Calculated properties

According to r2SCAN+SOC, the (110) B19 PtTi surface (space group Pmma, orthorhombic) (8.2 Å slab) has a work function of 4.31 eV.

According to DFT (r2SCAN), Cd substituting for Zn (Cd_Zn) (next to 4 Se) in trigonal Zn2Hg4Se3Te3 (space group P3m1, trigonal) (1 out of 6) has a substitution energy of -0.21 eV.

According to r2SCAN+SOC, a neutral La antisite on the Au site (La_Au) (4-fold site) in tetragonal Ga4ZnAu3La2 (space group P-4m2, tetragonal) (vs. pure elements, 30 atoms/cell) (remark: doubtful: it includes the strain energy of another functional's geometry) has a formation energy of 2.06 eV.

According to DFT (r2SCAN), a neutral Ba vacancy (V_Ba) (11-fold site) in orthorhombic Ba2SiS4 (space group Ama2, orthorhombic) (supercell of 28 atoms) has a net spin moment of the cell of 2 μB and a largest spin moment on one atom of 0.385 μB.

At the PBEsol+D3(BJ) level, a sheet of In2Sb2Se3Te3 (space group P1) (2 layers) shows a density of states within about 0.2 eV of the Fermi level of 0.294 states/eV per atom.

According to hybrid DFT (HSE06), the (101) surface of K2SCl4Br2 (space group I4/m) (17.0 Å film) has an electron affinity of 3.97 eV.

At the MACE-MPA-0 (machine-learned potential) level, the (11-20) hexagonal AlMn4C2As surface (space group P-6m2, hexagonal) (4.4 Å slab) shows a surface energy of 1.81 J/m2.

According to DFT-LDA, a neutral Se vacancy (V_Se) (site 2 of 5) in trigonal SnZr4Se5Te5 (space group P3m1, trigonal) (supercell of 45 atoms) has a density of states within about 0.4 eV of the Fermi level of 0.364 states/eV per atom.